According to DFT-r2SCAN, V$_2$CoO$_4$ (Fd$\bar{3}$m, No. 227) has a volume of 10.4 Å³/atom.
According to DFT-r2SCAN, Sb$_4$Si$_3$S$_{12}$ (P23, No. 195) has a net moment of 0.00 μB/atom.
At the DFT-r2SCAN level, EuNBr (C2/m, No. 12) shows a volume of 23.6 Å³/atom.
According to DFT-r2SCAN, CaSr$_2$As$_4$ (Fdd2, No. 43) has a net moment of 0.00 μB/atom.
According to DFT-r2SCAN, BeLi$_3$F$_5$ (P$\bar{4}$2$_1$m, No. 113) has a volume of 9.2 Å³/atom.
At the r²SCAN+U, with Eu²⁺ and U = 5 eV level, EuLi$_2$GeS$_4$ (I$\bar{4}$2m, No. 121) shows a position of the lowest empty 4f level by r2SCAN+U of 10.8 eV and a position of the highest filled 4f level by r2SCAN+U of 0.3 eV.
According to DFT-r2SCAN, Ni$_3$U$_5$C (Ama2, No. 40) has an energy of formation of 0.00 eV/atom.
At the r²SCAN+rVV10 level, AlScCs$_2$S$_4$ (C2, No. 5) shows a volume of 31.9 Å³/atom.